According to r²SCAN on r²SCAN+rVV10 geometries, an N atom (in C5H9N2, which has no bond to the surface; bonded to 3 C; one of 2 alike) of reacted 1,3-dimethylimidazol-2-ylidene (turned into C5H9N2 (with H from the slab, with no bond to the surface)) on TiN(111) slab capped by a complete O plane in place of the next N plane, with one O–H bond per three capping O atoms (surface coverage 1.08 nm⁻²) (remark: an idealized termination; other products may be lower; the hole is probably overscreened in this small cell; a charge-transfer final state, so the main line may lie higher) has a final-state Bader charge of N, including the core-hole charge of -1.22 e and a gain in QTAIM electron population of the adsorbate due to the core hole (exaggerates the charge transfer) of 0.97.
At the rev-vdW-DF2//r²SCAN+rVV10 level, the reaction GeCl4(g) → GeCl3* + Cl* (dissociative adsorption) at two top atoms that surface each other across a trough (bare Si and bare Si) on H/Si(110) surface, H-covered everywhere but the reaction site (in-plane supercell area 1.25 nm²) (remark: not checked against measurements) shows an adsorption energy prior to reaction, negative for binding of -0.37 eV and a ΔE_rxn from the separated reactants to the product of -2.99 eV.